Calculated properties

crystal	symmetry	functional	conduction-band density-of-states effective mass [m_0]	effective density of states for electrons at room temperature [cm⁻³]	energy distance from the lowest conduction band to the next [eV]	hole effective mass [m_0]	valence-band density-of-states effective mass [m_0]	VB effective density of states at room temperature [cm⁻³]
K3Rh(C2O4)2Cl2·4H2O	C2/m	r2SCAN meta-GGA	13	1.1e+21	0.68	6.9	8.8	6.5e+20
Li2HgSiTe4	I-42m	r2SCAN+rVV10	0.21	2.4e+18	1.08	0.90	3.2	1.4e+20